First-principles data

Formula; Symmetry; Case; Method; Remark; Result; experimental value
triclinic HgMgZn₂S₂Se₂; P1; -; PBE; -; "hole effective mass (harmonic mean over directions) 0.284 m_0; mixing energy relative to HgZn₃S₂Se₂ and HgMg₃S₂Se₂ in the Cm structure 10.85 meV per atom"; -
tetragonal vanadium tantalum carbide (VTaC₂); I4₁/amd; -; WC; -; electronic DOS in a window of about ±0.4 eV centered on the Fermi energy 0.501 states/eV per atom; -
orthorhombic Cd₃SSe₂; Imm2; (1 0 0) facet, 6.5 Å film; HSE06@PBE; -; computed E_gap 2.37 eV; -
rhombohedral yttrium aluminum oxide (YAlO₃); R32; neutral Y vacancy (V_Y), 40-atom cell, from the pure elements; r2SCAN; -; E_form 11.36 eV; -
trigonal ordered MoSe₁.₅Te₀.₅; P3m1; neutral Cu at an interstitial site (Cuᵢ), 24-atom cell, from the pure elements; r2SCAN+rVV10; doubtful: it includes the strain energy of another functional's geometry; E_form 1.68 eV; -
hexagonal BaTiO3; P63/mmc; Fe substituting for Ti (site 2 of 2), 1 in 6; LDA; doubtful: it includes the strain energy of another functional's geometry; substitution energy 6.70 eV; -
NbMoS4; P-3m1; neutral S-on-Mo antisite, 36-atom cell, from the pure elements; optB88-vdW; doubtful: it includes the strain energy of another functional's geometry; E_form 6.10 eV; -
YCl3; C2/m; sheet, 1 layer; LDA; -; computed E_gap 4.83 eV; -
WReSe4; Cm; sheet, 1 layer; r2SCAN; -; E_vac − E_F 4.45 eV; -
tetragonal manganese iron telluride (MnFeTe₂); P4̄m2; -; LDA; -; ΔE_f 0.02 eV atom⁻¹; -
orthorhombic PbGeO₄; Cmmm; (0 1 0) facet, 6.9 Å film; revPBE+D3(BJ); doubtful: it includes the strain energy of another functional's geometry; E_surf 0.90 J m-2; -
trigonal intermetallic ReRu; P3̄m1; (101̄0) facet, 9.5 Å film; LDA; -; electronic DOS in a window of about ±0.2 eV centered on the Fermi energy 0.898 states/eV per atom; -
columbite TiO₂; -; (1 0 0) facet, 4.5 Å film; PBE; -; E_surf 1.03 J m-2; TiO2 (rutile, P42/mnm): mean surface energy 2.2 J/m² (surface enthalpy)
manganese phosphide (MnP); -; film, in (001) orientation,, about 9 Å thick, with Te for the outermost P; PW91; -; total magnetic moment per atom 1.01 μB/atom; -
rhombohedral sodium bismuth sulfide (NaBiS₂); R3̄m; (112̄0) facet, 4.0 Å film; PBE+D3(BJ); doubtful: it includes the strain energy of another functional's geometry; E_surf 0.56 J m-2; -
wolframite InTaO₄; P2/c; (0 0 1) facet, 10.4 Å film; r2SCAN+rVV10; -; conduction band minimum below the vacuum level 3.72 eV; -
Y3Pt4; R-3; In substituting for Pt (site 1 of 3), 1 in 16; r2SCAN; -; substitution energy 2.31 eV; -
MnCoB4; Pmm2; (110) surface, 9.4 Å film; LDA; doubtful: it includes the strain energy of another functional's geometry; E_surf 2.99 J m-2; -
α-MoO₃; -; two-dimensional crystal, 1 layer; LDA; -; conduction band minimum below the vacuum level 7.12 eV; MoO3 (Pnma): electron affinity 6.4 eV
orthorhombic ordered Sc₀.₅Al₀.₅N; Pna2₁; (0 1 0) facet, 6.8 Å film; r2SCAN; -; "mean NN distance 1.883 Å; slab thickness between the outermost nuclei 5.232 Å; minimum distance between any two atoms 1.798 Å"; -
trirutile MgTa₂O₆; -; (1 0 0) facet, 9.5 Å film; PBEsol; -; E_surf 1.20 J m-2; -
wurtzite MgO; P63mc; neutral Mg vacancy, 48-atom cell, O-rich; optB88-vdW; doubtful: it includes the strain energy of another functional's geometry; E_form 3.21 eV; -
monoclinic ZnSiO₃; Cm; neutral O vacancy (V_O) (site 4 of 6), 40-atom cell, from the pure elements; PBE; doubtful: the cells may differ in a second way, such as a distortion that only some of them made, so their differences needn't come from the stated change; E_form 5.18 eV; -
hexagonal actinium nitride (AcN); P6₃mc; Ge-on-N substitution (Ge_N), 1 in 24; PBEsol; -; electronic DOS in a window of about ±0.4 eV centered on the Fermi energy 0.262 states/eV per atom; -
WSSe; -; neutral S vacancy in a sheet, 36-atom cell; PBE; doubtful; conduction band minimum below the vacuum level 3.68 eV; -
orthorhombic intermetallic Mn₂Ru₃; Immm; (0 0 1) facet, 13.3 Å film; PBE; not the ground state; "electronic DOS in a window of about ±0.2 eV centered on the Fermi energy 1.304 states/eV per atom; spin polarisation near the Fermi level 15.90 %; maximum local spin moment 2.082 μB"; -
cubic Ti₃Sb; -; Bi-on-Sb substitution (Bi_Sb), 1 in 8; PBEsol; -; electronic DOS in a window of about ±0.4 eV centered on the Fermi energy 1.516 states/eV per atom; -
monoclinic Mo₄S₄Se₃Te; Pm; -; rev-vdW-DF2; -; "G_VRH 36.74 GPa; Hill Young's modulus E_H 89.11 GPa; VRH Poisson's ratio 0.213"; -
WMoO4; P-6m2; neutral O vacancy (next to 3 W), 24-atom cell, from the pure elements; LDA; doubtful: it includes the strain energy of another functional's geometry; E_form 5.30 eV; -
tetragonal intermetallic Ru₂IrCo; I4/mmm; -; PBEsol; -; computed E_gap 0.00 eV; -
monoclinic ordered Sn₀.₁₂₅Si₀.₈₇₅C; Pm; neutral antisite C on the Si sublattice (C_Si) (site 5 of 7), 32-atom cell; r2SCAN; -; "average displacement of first-nearest-neighbor atoms away from the defect site -0.164 Å; maximum displacement of a host atom from its unrelaxed position 0.192 Å"; -
ZrCoH3; Cmcm; (100) surface, 3.5 Å film; PBE; -; "slab thickness between the outermost nuclei 2.229 Å; minimum distance between any two atoms 1.646 Å"; -